Computed values

We ran RPBE on the wurtzite AlAs (11-20) surface (8.0 Å film) (remark: doubtful: it includes the strain energy of another functional's geometry) and found that its surface energy σ is 0.56 J m-2.

When the D019 Ti3In (0001) surface (#194) (7.1 Å film) is calculated with PET-OMAD-S (machine-learned potential), the surface energy σ is 1.75 J m-2.

When the In5P2AsSb2 (11-20) surface (#160) (8.7 Å film) is calculated with HSE03, the calculated direct band gap is 1.322 eV.

When the AgInTe2 (11-20) surface (#160) (6.9 Å film) is calculated with PBEsol, the IP is 5.03 eV.

When the TiW2 (100) surface (#12) (7.8 Å film) is calculated with r²SCAN+SOC (remark: doubtful: it includes the strain energy of another functional's geometry), the surface energy σ is 3.12 J m-2.

When a neutral tantalum-on-titanium antisite in TiSiTaC3 (#44) (30-atom cell) is calculated with PBE, the average nearest-neighbor outward relaxation at the defect site is 0.014 angstrom and the largest displacement magnitude among host-lattice atoms is 0.021 angstrom.

We ran PET-OMat-S (machine-learned potential) on a neutral missing germanium atom in MoGeSi (#107) (27-atom cell, from the pure elements) and found that its defect formation enthalpy ΔH_f is 1.90 eV.

When Sn2SiGeO8 (#71) is calculated with PBEsol, the calculated band gap E_g is 1.40 eV.

When a neutral P vacancy (next to 1 Al and 3 In) in In4AlP3As2 (Cm) (30-atom cell) is calculated with r²SCANh+D4 (remark: doubtful), the total spin magnetic moment of the cell is 1 μB.

When CaCdF4 (#12) is calculated with PBEsol, the minimum atomic pair distance r_min is 2.338 angstrom.

When Sb2SSeTe (R3m) is calculated with LDA, the calculated direct band gap is 0.556 eV.

When the ordered PtGe0.5Si0.5 (100) surface (#51) (7.4 Å film) is calculated with vdW-DF, the calculated band gap E_g is 0.00 eV.